First-principles data

Pt9InSb2 [P4/mmm] | r2SCAN meta-GGA | electric field gradient V$_{zz}$ at In: 0.60 ×10²¹ V/m² | quadrupole asymmetry parameter for indium: 0.00 | size of the In NMR quadrupolar coupling C$_{Q}$: 11.1 MHz | highest NQR transition frequency for In: 1.85 MHz | electric field gradient V$_{zz}$ at Sb: 0.96 ×10²¹ V/m² | quadrupole asymmetry parameter for antimony: 0.00